Crystal, Space group, Case, Theory, Result
BaSiN2O8, C2/m, -, HSE06, energy of formation -1.04 eV per atom
MnFe2Pt2Pd5, P4mm, -, LDA, density of states within about 0.2 eV of the Fermi level 1.053 states/eV per atom; spin polarisation near the Fermi level -26.88 %; largest spin moment on one atom 3.767 μB
ZrTaV2GeSi, Pm, -, PBEsol, density of states within about 0.4 eV of the Fermi level 0.497 states/eV per atom
Ti3Fe4Ga, P4/mmm, +3% (001) biaxial strain, TM, volume 12.9 Å³ per atom
PbHg2S3, Cc, on the lattice of CdHg2S3, r²SCAN0, theoretical band gap 2.93 eV
Ba2SbSiAs, P21/m, -, r2SCAN, volume 35.3 Å³ per atom
C4H6N2O2Ge, Pmmn, -, DD-r²SCANH, theoretical band gap 8.93 eV
Zr2Si, I4/mcm, -, LDA, density of states within about 0.2 eV of the Fermi level 0.546 states/eV per atom